Relaxed structures from a DFT study of interstitial Pt at the 90° Shockley partial in Si (Fd-3m)

They can include metastable forms and reference structures, such as a clean host or a free molecule. Learned potentials proposed many of the starting structures, and made any amorphous part.

The defect in the dipole's cell (PtSi576), relaxed in r2SCAN:
577
Lattice="18.8602 -18.9094 0.0129 21.0645 18.9094 -0.0214 0 0 15.3992" pbc="T T T"
Si 19.655 -16.15 0.014
Si 21.84 -15.349 0.017
Si 21.744 -12.992 0.011
Si 17.312 -12.19 0.011
Si 23.928 -12.163 0.01
Si 10.549 -9.867 0.017
Si 17.274 -9.826 0.009
Si 23.901 -9.823 0.007
Si 19.497 -9.048 0.008
Si 19.52 -6.689 0.009
Si 26.125 -6.705 -0.001
Si 8.259 -5.883 0.01
Si 15.071 -5.893 0.004
Si 21.746 -5.904 0.006
Si 28.339 -5.94 0.022
Si 28.379 -3.597 0.032
Si 15.166 -3.528 0.002
Si 21.842 -3.546 0.005
Si 3.681 -2.758 0.019
Si 17.439 -2.755 0.003
Si 24.074 -2.763 -0.003
Si 17.734 -0.406 0.012
Si 1.088 0.395 0.028
Si 19.972 0.398 -0.006
Si 20.253 2.747 0.005
Si 34.159 2.705 -0.005
Si 7.345 2.789 0
Si 13.744 2.894 0.015
Si 22.501 3.542 0.005
Si 29.215 3.461 0.003
Si 15.952 3.606 0.006
Si 29.348 5.843 0.027
Si 16.016 5.941 0.009
Si 22.615 5.901 0.004
Si 31.614 6.64 0.006
Si 18.226 6.712 0.003
Si 24.86 6.675 0.008
Si 24.892 9.043 0.004
Si 11.645 9.061 -0.009
Si 18.248 9.058 0.005
Si 13.849 9.827 0.026
Si 20.456 9.848 -0.001
Si 27.127 9.83 0.015
Si 20.422 12.204 -0.003
Si 27.102 12.205 0.001
Si 16.019 12.944 -0.008
Si 22.631 12.993 -0.005
Si 22.538 15.352 -0.007
Si 18.112 16.121 -0.011
Si 3.352 -0.399 0.079
Si 7.632 0.427 0.07
Si 13.826 12.16 0.061
Si 30.587 -2.842 0.163
Si 13.348 0.612 0.262
Pt 31.596 2.618 0.382
Si 31.117 -0.585 0.682
Si 11.135 0.616 1.253
Si 33.325 -0.591 1.669
Si 11.719 -3.423 1.805
Si 10.581 2.867 1.758
Si 16.336 -16.143 1.929
Si 18.536 -15.346 1.94
Si 18.429 -12.989 1.936
Si 25.029 -12.961 1.921
Si 13.948 -12.196 1.94
Si 20.635 -12.202 1.935
Si 13.923 -9.821 1.929
Si 20.597 -9.847 1.932
Si 27.189 -9.821 1.906
Si 22.803 -9.054 1.933
Si 29.407 -9.097 1.926
Si 9.432 -9.04 1.944
Si 16.156 -9.037 1.938
Si 29.4 -6.778 1.934
Si 16.177 -6.668 1.94
Si 22.821 -6.708 1.931
Si 9.436 -6.636 1.93
Si 18.421 -5.897 1.936
Si 25.033 -5.937 1.925
Si 11.687 -5.822 1.869
Si 25.1 -3.595 1.927
Si 4.834 -3.535 1.948
Si 18.519 -3.537 1.939
Si 33.743 -2.882 1.933
Si 14.056 -2.7 1.907
Si 20.768 -2.75 1.93
Si 27.512 -0.52 1.888
Si 21.041 -0.399 1.913
Si 23.311 0.388 1.865
Si 37.717 0.404 1.911
Si 23.615 2.738 1.918
Si 4.084 2.76 1.932
Si 16.964 2.756 1.936
Si 19.189 3.547 1.932
Si 25.911 3.482 1.91
Si 33.062 3.548 1.927
Si 6.233 3.607 1.903
Si 12.713 3.73 1.92
Si 19.296 5.902 1.929
Si 25.986 5.861 1.921
Si 32.785 5.896 1.935
Si 12.737 6.037 1.93
Si 14.951 6.74 1.934
Si 21.521 6.697 1.928
Si 8.346 6.766 1.861
Si 28.266 9.035 1.941
Si 14.954 9.067 1.946
Si 21.555 9.056 1.927
Si 17.153 9.849 1.93
Si 23.78 9.845 1.926
Si 17.117 12.192 1.929
Si 23.755 12.21 1.924
Si 19.31 12.986 1.924
Si 25.978 13.009 1.927
Si 19.214 15.335 1.918
Si 21.398 16.143 1.916
Si 21.087 18.502 1.926
Si 31.59 -6.006 2.022
Si 27.309 -2.853 1.957
Si 7.057 -2.707 1.956
Si 14.528 -0.373 2.008
Si 4.483 0.413 1.999
Si 16.745 0.402 1.96
Si 29.976 2.499 2.04
Si 28.244 6.638 1.963
Si 31.569 -3.679 2.093
Si 6.795 -0.34 2.106
Si 29.671 0.211 2.344
Si 11.234 -0.342 3.46
Si 34.256 0.336 3.679
Si 9.472 3.683 3.693
Si 26.09 -9.077 3.839
Si 12.784 -9.022 3.847
Si 12.794 -6.625 3.825
Si 10.658 -2.648 3.753
Si 24.275 -0.41 3.831
Si 36.57 -0.415 3.782
Si 1.108 0.404 3.845
Si 26.492 0.355 3.79
Si 13.686 2.782 3.825
Si 22.517 3.539 3.843
Si 36.243 3.537 3.844
Si 22.627 5.902 3.847
Si 9.453 6.007 3.763
Si 24.875 6.68 3.843
Si 24.91 9.057 3.845
Si 20.413 12.193 3.849
Si 27.145 12.254 3.848
Si 22.62 12.984 3.846
Si 22.519 15.341 3.841
Si 18.107 16.147 3.838
Si 19.658 -16.146 3.866
Si 21.842 -15.343 3.868
Si 15.08 -13.003 3.86
Si 21.739 -12.994 3.861
Si 17.302 -12.209 3.862
Si 23.931 -12.198 3.856
Si 10.551 -9.857 3.869
Si 23.891 -9.856 3.855
Si 17.27 -9.844 3.859
Si 19.493 -9.06 3.858
Si 26.088 -6.751 3.851
Si 19.521 -6.7 3.857
Si 28.304 -6.053 3.858
Si 15.057 -5.865 3.864
Si 21.743 -5.908 3.856
Si 8.322 -5.803 3.864
Si 28.317 -3.75 3.87
Si 21.84 -3.553 3.853
Si 34.814 -3.607 3.88
Si 15.126 -3.489 3.869
Si 8.31 -3.389 3.853
Si 3.655 -2.767 3.864
Si 24.064 -2.767 3.851
Si 17.419 -2.741 3.866
Si 3.338 -0.406 3.869
Si 17.719 -0.392 3.921
Si 13.43 0.425 3.899
Si 19.99 0.397 3.872
Si 20.267 2.748 3.854
Si 26.971 2.691 3.885
Si 34.033 2.698 3.867
Si 7.3 2.892 3.855
Si 15.901 3.555 3.856
Si 29.368 5.833 3.908
Si 15.993 5.907 3.858
Si 18.208 6.689 3.852
Si 31.623 6.654 3.863
Si 11.645 6.772 3.851
Si 18.237 9.04 3.851
Si 11.64 9.092 3.858
Si 13.857 9.818 3.877
Si 20.445 9.837 3.852
Si 27.149 9.863 3.857
Si 13.84 12.141 3.91
Si 16.018 12.96 3.863
Si 30.453 -2.89 4.038
Si 29.306 3.439 4.032
Si 7.706 0.602 4.122
Si 29.874 -0.655 4.563
Si 9.909 0.607 5.122
Si 27.666 -0.635 5.541
Si 10.449 2.85 5.625
Si 11.709 -3.432 5.739
Si 33.41 -0.43 5.714
Si 37.701 0.396 5.703
Si 8.36 6.745 5.713
Si 21.105 18.509 5.741
Si 16.327 -16.151 5.789
Si 18.529 -15.354 5.794
Si 18.423 -12.996 5.79
Si 25.027 -12.947 5.795
Si 13.949 -12.203 5.784
Si 20.63 -12.208 5.788
Si 20.591 -9.853 5.786
Si 13.919 -9.827 5.77
Si 27.196 -9.832 5.76
Si 22.798 -9.064 5.78
Si 29.402 -9.07 5.795
Si 9.43 -9.041 5.794
Si 16.154 -9.046 5.781
Si 16.181 -6.679 5.778
Si 22.813 -6.719 5.782
Si 29.397 -6.75 5.805
Si 9.433 -6.641 5.788
Si 25.023 -5.953 5.777
Si 31.602 -6.009 5.848
Si 18.424 -5.906 5.781
Si 11.681 -5.829 5.764
Si 4.818 -3.551 5.78
Si 25.076 -3.62 5.781
Si 18.527 -3.547 5.78
Si 27.283 -2.917 5.776
Si 20.775 -2.754 5.781
Si 33.699 -2.794 5.785
Si 7.027 -2.709 5.77
Si 14.016 -2.694 5.817
Si 21.052 -0.404 5.793
Si 4.322 0.407 5.82
Si 16.585 0.408 5.844
Si 23.288 0.399 5.778
Si 23.585 2.749 5.782
Si 4.087 2.771 5.78
Si 16.951 2.75 5.783
Si 19.185 3.54 5.775
Si 25.856 3.521 5.783
Si 32.865 3.511 5.798
Si 6.242 3.628 5.799
Si 12.66 3.584 5.751
Si 12.705 5.929 5.761
Si 19.294 5.899 5.776
Si 25.975 5.889 5.777
Si 32.792 5.885 5.781
Si 14.916 6.697 5.783
Si 21.522 6.688 5.773
Si 28.234 6.664 5.807
Si 14.937 9.037 5.799
Si 21.555 9.048 5.773
Si 28.259 9.051 5.787
Si 17.144 9.819 5.776
Si 23.78 9.833 5.771
Si 17.119 12.161 5.773
Si 23.75 12.198 5.768
Si 19.304 12.988 5.771
Si 25.97 12.995 5.77
Si 19.214 15.346 5.765
Si 21.403 16.146 5.766
Si 31.577 -3.689 5.905
Si 6.529 -0.375 5.882
Si 14.263 -0.333 5.945
Si 30.645 2.675 5.903
Si 31.221 0.364 6.172
Si 9.815 -0.373 7.307
Si 26.763 0.325 7.548
Si 10.407 -2.681 7.595
Si 24.441 -0.414 7.643
Si 34.515 0.371 7.604
Si 9.471 3.675 7.584
Si 9.446 5.997 7.639
Si 19.658 -16.149 7.717
Si 21.843 -15.348 7.718
Si 15.078 -12.995 7.714
Si 21.746 -12.991 7.712
Si 17.3 -12.201 7.715
Si 23.93 -12.162 7.711
Si 10.551 -9.863 7.718
Si 17.265 -9.836 7.712
Si 23.903 -9.821 7.707
Si 12.787 -9.051 7.697
Si 19.491 -9.052 7.71
Si 26.11 -9.041 7.685
Si 12.814 -6.666 7.675
Si 19.519 -6.692 7.711
Si 26.128 -6.702 7.701
Si 8.258 -5.881 7.71
Si 15.069 -5.896 7.704
Si 21.746 -5.904 7.708
Si 28.341 -5.938 7.725
Si 28.382 -3.593 7.734
Si 34.805 -3.632 7.686
Si 8.184 -3.509 7.698
Si 15.165 -3.53 7.703
Si 21.847 -3.545 7.709
Si 3.679 -2.757 7.719
Si 17.437 -2.756 7.704
Si 24.081 -2.757 7.703
Si 17.732 -0.407 7.713
Si 36.725 -0.409 7.66
Si 1.087 0.396 7.727
Si 19.968 0.398 7.696
Si 20.25 2.747 7.705
Si 27.02 2.687 7.662
Si 34.022 2.708 7.723
Si 7.349 2.789 7.697
Si 13.742 2.895 7.713
Si 29.332 3.43 7.746
Si 22.498 3.543 7.704
Si 15.949 3.607 7.703
Si 36.234 3.55 7.698
Si 29.365 5.828 7.721
Si 16.015 5.942 7.708
Si 22.616 5.901 7.702
Si 31.613 6.644 7.703
Si 11.65 6.738 7.682
Si 18.225 6.713 7.702
Si 24.862 6.677 7.703
Si 24.892 9.044 7.702
Si 11.646 9.059 7.691
Si 18.247 9.059 7.705
Si 13.851 9.823 7.727
Si 27.127 9.83 7.712
Si 20.455 9.85 7.697
Si 20.421 12.205 7.696
Si 27.102 12.205 7.7
Si 16.02 12.942 7.69
Si 22.63 12.994 7.694
Si 22.536 15.353 7.692
Si 18.102 16.135 7.688
Si 3.352 -0.399 7.779
Si 7.633 0.427 7.769
Si 13.828 12.155 7.762
Si 30.594 -2.856 7.862
Si 13.347 0.613 7.96
Si 31.134 -0.61 8.364
Si 11.135 0.616 8.953
Si 33.34 -0.607 9.365
Si 11.718 -3.424 9.504
Si 10.581 2.867 9.458
Si 16.337 -16.144 9.631
Si 18.538 -15.344 9.638
Si 18.431 -12.987 9.636
Si 25.032 -12.96 9.62
Si 13.903 -12.255 9.637
Si 20.638 -12.197 9.634
Si 13.895 -9.862 9.629
Si 20.602 -9.841 9.631
Si 27.191 -9.821 9.606
Si 16.135 -9.062 9.638
Si 29.409 -9.098 9.626
Si 9.431 -9.039 9.643
Si 22.809 -9.043 9.633
Si 29.402 -6.779 9.634
Si 16.166 -6.686 9.64
Si 22.835 -6.693 9.631
Si 9.434 -6.635 9.63
Si 18.412 -5.908 9.636
Si 25.05 -5.912 9.625
Si 11.686 -5.822 9.568
Si 25.138 -3.561 9.628
Si 4.834 -3.535 9.646
Si 18.513 -3.544 9.639
Si 33.746 -2.897 9.632
Si 20.764 -2.753 9.63
Si 14.053 -2.701 9.607
Si 21.037 -0.402 9.613
Si 27.608 -0.433 9.589
Si 23.308 0.387 9.564
Si 37.713 0.403 9.611
Si 23.609 2.737 9.614
Si 4.095 2.76 9.627
Si 16.958 2.757 9.633
Si 32.74 3.386 9.643
Si 19.181 3.548 9.628
Si 25.903 3.488 9.604
Si 6.242 3.608 9.6
Si 12.714 3.729 9.62
Si 32.726 5.801 9.626
Si 19.294 5.903 9.627
Si 25.985 5.866 9.619
Si 12.737 6.036 9.63
Si 14.951 6.739 9.635
Si 21.519 6.698 9.625
Si 8.348 6.766 9.56
Si 28.265 9.033 9.636
Si 14.955 9.066 9.647
Si 21.554 9.058 9.625
Si 23.779 9.845 9.624
Si 17.153 9.85 9.63
Si 17.116 12.194 9.63
Si 23.755 12.21 9.622
Si 19.309 12.988 9.622
Si 25.978 13.009 9.624
Si 19.21 15.339 9.614
Si 21.396 16.142 9.614
Si 21.085 18.502 9.623
Si 31.593 -6.011 9.724
Si 27.355 -2.791 9.66
Si 7.057 -2.706 9.655
Si 14.525 -0.373 9.707
Si 4.485 0.412 9.698
Si 16.741 0.402 9.659
Si 30.384 2.644 9.728
Si 28.246 6.634 9.654
Si 31.572 -3.686 9.795
Si 6.796 -0.34 9.805
Si 29.805 0.337 10.028
Si 11.233 -0.342 11.16
Si 34.26 0.326 11.383
Si 9.473 3.682 11.394
Si 26.094 -9.071 11.537
Si 12.777 -9.029 11.545
Si 26.095 -6.744 11.549
Si 12.791 -6.63 11.523
Si 24.07 -2.763 11.547
Si 10.657 -2.648 11.452
Si 24.286 -0.409 11.523
Si 36.575 -0.419 11.483
Si 1.111 0.403 11.542
Si 26.505 0.362 11.478
Si 20.255 2.748 11.547
Si 34.012 2.689 11.528
Si 13.685 2.782 11.526
Si 22.501 3.541 11.532
Si 36.231 3.532 11.527
Si 22.624 5.904 11.544
Si 9.454 6.006 11.463
Si 24.872 6.683 11.542
Si 24.908 9.059 11.544
Si 20.413 12.192 11.546
Si 27.145 12.254 11.545
Si 22.62 12.983 11.545
Si 22.52 15.34 11.538
Si 18.109 16.143 11.539
Si 19.68 -16.146 11.552
Si 21.858 -15.34 11.559
Si 15.073 -13.01 11.556
Si 21.744 -12.991 11.558
Si 17.296 -12.212 11.558
Si 23.935 -12.194 11.554
Si 10.548 -9.867 11.564
Si 23.896 -9.851 11.553
Si 17.267 -9.848 11.557
Si 19.491 -9.06 11.556
Si 19.521 -6.701 11.555
Si 28.31 -6.044 11.555
Si 15.053 -5.869 11.562
Si 21.745 -5.906 11.554
Si 8.321 -5.803 11.564
Si 28.33 -3.737 11.566
Si 21.844 -3.552 11.55
Si 34.814 -3.606 11.586
Si 15.123 -3.492 11.567
Si 8.31 -3.389 11.553
Si 3.656 -2.768 11.562
Si 17.415 -2.743 11.564
Si 3.34 -0.408 11.567
Si 17.715 -0.394 11.619
Si 13.429 0.425 11.599
Si 19.984 0.396 11.569
Si 26.956 2.694 11.57
Si 7.301 2.891 11.555
Si 29.282 3.449 11.637
Si 15.9 3.555 11.556
Si 29.352 5.842 11.614
Si 15.993 5.906 11.559
Si 31.612 6.639 11.557
Si 18.207 6.69 11.552
Si 11.646 6.772 11.551
Si 18.237 9.04 11.551
Si 11.641 9.091 11.558
Si 13.858 9.818 11.579
Si 20.445 9.837 11.551
Si 27.147 9.863 11.552
Si 13.841 12.141 11.613
Si 16.018 12.96 11.565
Si 30.462 -2.87 11.733
Si 7.706 0.601 11.822
Si 29.899 -0.618 12.239
Si 9.909 0.607 12.823
Si 27.684 -0.624 13.226
Si 10.448 2.85 13.327
Si 16.367 -16.152 13.449
Si 11.708 -3.433 13.437
Si 33.428 -0.423 13.429
Si 37.709 0.392 13.403
Si 8.361 6.746 13.412
Si 21.111 18.506 13.439
Si 18.558 -15.352 13.47
Si 18.428 -12.994 13.483
Si 25.028 -12.946 13.494
Si 13.948 -12.199 13.479
Si 20.634 -12.204 13.484
Si 13.919 -9.824 13.468
Si 20.594 -9.85 13.483
Si 27.197 -9.831 13.458
Si 22.801 -9.06 13.477
Si 29.403 -9.068 13.493
Si 9.429 -9.045 13.491
Si 16.155 -9.044 13.479
Si 16.181 -6.678 13.476
Si 22.817 -6.715 13.479
Si 29.399 -6.747 13.502
Si 9.433 -6.645 13.485
Si 31.601 -5.998 13.546
Si 18.424 -5.905 13.478
Si 25.027 -5.948 13.474
Si 11.68 -5.829 13.461
Si 4.818 -3.552 13.479
Si 25.083 -3.613 13.476
Si 18.526 -3.547 13.476
Si 27.293 -2.907 13.469
Si 20.774 -2.754 13.475
Si 33.702 -2.788 13.494
Si 7.027 -2.71 13.47
Si 14.015 -2.694 13.516
Si 21.05 -0.405 13.486
Si 4.321 0.406 13.519
Si 16.585 0.408 13.544
Si 23.285 0.398 13.466
Si 16.951 2.75 13.483
Si 23.562 2.75 13.466
Si 30.635 2.684 13.476
Si 4.088 2.771 13.479
Si 19.185 3.54 13.474
Si 25.823 3.522 13.459
Si 32.882 3.522 13.473
Si 6.243 3.629 13.498
Si 12.66 3.583 13.453
Si 12.705 5.928 13.461
Si 19.294 5.899 13.476
Si 25.965 5.889 13.478
Si 32.79 5.89 13.478
Si 14.917 6.697 13.484
Si 21.522 6.688 13.472
Si 28.221 6.674 13.511
Si 14.937 9.036 13.5
Si 21.555 9.048 13.473
Si 28.254 9.057 13.485
Si 17.144 9.819 13.477
Si 23.78 9.832 13.472
Si 17.119 12.161 13.475
Si 23.75 12.198 13.468
Si 19.307 12.983 13.47
Si 25.971 12.993 13.469
Si 19.22 15.339 13.463
Si 21.407 16.143 13.465
Si 31.575 -3.674 13.608
Si 6.529 -0.375 13.581
Si 14.263 -0.333 13.645
Si 31.244 0.382 13.875
Si 9.815 -0.374 15.008
Si 26.747 0.307 15.237
Si 10.408 -2.681 15.295
Si 24.429 -0.42 15.334
Si 34.551 0.359 15.321
Si 26.958 2.671 15.329
Si 36.326 3.579 15.345
Si 9.468 3.675 15.285
Si 9.445 5.997 15.339
Si 15.092 -12.973 15.405
Si 12.788 -9.048 15.396
Si 26.108 -9.043 15.383
Si 12.814 -6.664 15.372
Si 34.807 -3.629 15.392
Si 8.185 -3.51 15.397
Si 36.747 -0.429 15.361
Si 11.649 6.739 15.381
